Calculated properties

bare tungsten (110) substrate, band of the Mo-F stretch of F bonded to Mo (one mode per cell) at the reacting site after the step MoF6 → MoF5* + F*, A_cell = 1.1 nm²
functional: r2SCAN+rVV10
remark: not checked against measurements; the product may have lower forms
IR intensity per cell with the field normal to the surface: 120 km/mol

GaInZnO4 (R3m, No. 160), Zn-site Al, ordered model, q = +1, n_def = 1×10²⁰ cm⁻³, without phonon-carrier scattering
functional: PBEsol (partly with r2SCAN force constants) + T-matrix and Boltzmann transport
remark: the same calculation in r2SCAN missed its lab check on dopants that give free carriers; the defect's scattering is probably a little low; the real, disordered material conducts heat much less well
average phonon-defect relaxation rate 1/τ at 0.5 THz, force-constant change only: 0.0094 ns⁻¹
average phonon-defect relaxation rate 1/τ at 1 THz, force-constant change only: 0.17 ns⁻¹
average phonon-defect relaxation rate 1/τ at 1.5 THz, force-constant change only: 1.3 ns⁻¹

adsorbate-free Ir(111) surface, ordered monolayer of the amine C4H11N (R-NH2 → RNH2*, R = butyl), molecules packed at 4.49 per nm², 2 to a cell
functional: r2SCAN+rVV10 on rev-vdW-DF2 geometries
remark: not checked against measurements; a thicker slab probably binds a little more strongly
energy of reaction per attached molecule starting from the unfunctionalised substrate and the gas (negative if downhill): -1.48 eV

non-crystalline GeSe, reaction Ge-Ge + CH3OH → Ge-OCH3 + H-Ge of one molecule with one Ge-Ge bond, at one 2.52 Å bond picked for a low transition state and for a low product, with the attacked Ge bonded to 3 Se and 1 Ge, and the leaving Ge to 2 Se and 2 Ge at angles of 96°, 102° and 140° to the bond, with the molecule beside it, before it reacts
functional: r2SCAN+rVV10
remark: a learned potential made the glass
q_Bader(attacked Ge): 0.78 e
Bader effective charge of the departing Ge atom: 0.50 e
net Bader charge on the reacting molecule's O: -1.20 e
Bader charge on the transferred H atom: 0.59 e

interstitial oxygen in amorphous indium gallium oxide (In:Ga = 2:1), at a site where it rests at charge 0 as a peroxide ion, with O bonded to Ga at 2.14 Å, In at 2.24 Å, In at 2.44 Å, and O bonded to Ga at 2.05 Å, In at 2.23 Å, In at 2.40 Å, In at 2.63 Å
functional: r2SCAN meta-GGA
remark: a learned potential made the glass; not checked against measurements, and a related check on crystals missed; a single hole may be bound too weakly; one site in one model; a lower form of another sort isn't counted
effective correlation energy U: -0.12 eV

gaseous Cu(acac)(CO), name: (acetylacetonato)(carbonyl)copper
functional: binary-encounter-Bethe (BEB) theory on G0W0 levels//ωB97X-D3(BJ)
remark: not checked against measurements
peak total electron-impact ionisation cross-section: 22.2 Å²
electron energy at which the ionization cross section peaks: 90 eV

one additional F atom incorporated in an amorphous Cu50Ta50 matrix, averaged over cells
functional: r2SCAN on a learned potential's geometries
remark: a learned potential made the glass
average hop length on the easiest percolating route: 1.6 Å

bixbyite In2O3 (Ia-3, No. 206), In-site Cd, charge +1, spin 1, on the In site with 6 O at a mean 2.19 Å, about C2 symmetry, nucleus: In with 6 O at 2.13 to 2.22 Å, 4.33 Å from the atom with the most spin, mean of 2 alike
functional: HSE06 hybrid DFT
remark: a lower, rearranged state exists; the isotropic part lacks core polarization
Fermi contact hyperfine parameter a of ¹¹⁵In: -24.4 MHz
anisotropic ¹¹⁵In hyperfine interaction constant b (A∥ = a + 2b): 0.55 MHz

Al2Au (Fm-3m, No. 225), freestanding 1.04-nm-thick (111)-oriented thin film, [1-21] transport at 300 K, 9 atomic layers, two Al-terminated surfaces with an as-cut outer Al–Au interlayer distance of 0.87 Å
functional: r2SCAN meta-GGA
remark: not checked against measurements
ballistic conductance per unit width for a Fermi level shift of -0.2 eV: 9.80 G₀/nm
ballistic conductance per unit width for a Fermi level shift of -0.1 eV: 9.06 G₀/nm
ballistic conductance per unit width for a Fermi level shift of +0.1 eV: 9.10 G₀/nm
ballistic conductance per unit width for a Fermi level shift of +0.2 eV: 7.41 G₀/nm

bulk solid phase of Cu2O (Pn-3m), etch reaction 1/2 Cu2O(s) + HCl(g) + CO(g) → CuCl(CO)(g) + 0.5 H2O(g)
functional: rev-vdW-DF2//r2SCAN+rVV10
remark: only r2SCAN+rVV10 has a lab check's verdict
overall ΔE per removed atom: -0.56 eV

a bilayer of α-In2Se3-type In2Te3 (fourfold side down) on α-In2Se3-type In2Te3 (fourfold side up) in AcBbA BcCaB stacking, sites lettered from the bottom, anions in capitals
functional: rev-vdW-DF2 with spin-orbit coupling
remark: not checked against measurements; a layer's own planes slip at some shifts, so it may keep its form only by symmetry
calculated energy gap: 0.26 eV

Cu (Fm-3m, No. 225), pair of substitutional Ni and Cl atoms on the Cu sublattice, 108-site supercell, pair separation 2.24 Å, lattice-site separation 2.53 Å, 4 common host neighbors
functional: r2SCAN meta-GGA
change in relaxation volume upon pair formation: 0.0 Å3
largest shift in position of any host atom: 0.11 Å
Bader charge on Ni: 0.03 e
nearest Ni–Cu separation: 2.46 Å
displacement of Ni from the ideal lattice site: 0.07 Å
Bader charge on Cl: -0.60 e

VSi2 (P6222), interstitial Br, most stable site, Br takes a site of Si and pushes that atom out, Br next to 5 V and 9 Si, host Si displaced off the lattice sites, Br taken from HBr with release of H2
functional: r2SCAN+rVV10 on rescaled r2SCAN geometries
remark: not checked against measurements; the lowest interstitial has a host atom off its site, which may take a high barrier to reach; in the undisturbed crystal it would dissolve less, bind to vacancies much more strongly and perhaps move faster
E_sol (no ZPE): 8.41 eV
zero-point-corrected dissolution energy (zero-point term from r²SCAN): 8.41 eV

surface reaction CCHCH2CHCCHCHC(ads) + O(ads) → CCHCHCHCCHCHC(ads) + OH(ads) on Pt(111)
functional: r2SCAN+rVV10//rev-vdW-DF2
remark: the same calculation in rev-vdW-DF2 missed its lab check
activation energy relative to the separately adsorbed reactants: 1.82 eV

amorphous In-Zn-O with In:Zn = 2:1, In atom (bonded to 6 O; 3.49 Å from the defect) at an O vacancy with one H 3.3 Å away (charge -1; as H on metal; the missing O was bonded to 3 In and 1 Zn; the metals nearest to the vacant site are In at 1.8 Å, In at 1.9 Å, In at 2.0 Å, In at 3.4 Å and In at 3.5 Å)
functional: r2SCAN meta-GGA
remark: such values missed their lab check, which had only other elements; a learned potential made the glass; metals trap two of the electrons, and in HSE06 such forms are almost never as stable as charge +1
¹¹⁵In nuclear quadrupole coupling constant (C_Q): 169 MHz
electric field gradient asymmetry parameter: 0.64

monoclinic HfO2, defect pair of Hf-site Nb and O-site F, charge 0, spin 1, on the O site with 3 Hf at a mean 2.08 Å, about C1 symmetry, nucleus: O with 3 Hf at 2.12 to 2.24 Å and 1 Nb at 2.21 Å, 2.21 Å from the atom with the most spin
functional: HSE06 hybrid DFT
¹⁷O A_iso: 0.29 MHz
axial component of the ¹⁷O hyperfine tensor, (A∥ − A_iso)/2: -2.27 MHz
¹⁷O CQ: -0.70 MHz
asymmetry parameter η: 0.86
N↑ − N↓ in the atom's Voronoi cell: 0.061 electrons
net p-electron spin within the atom's projector augmented-wave sphere: 0.013 electrons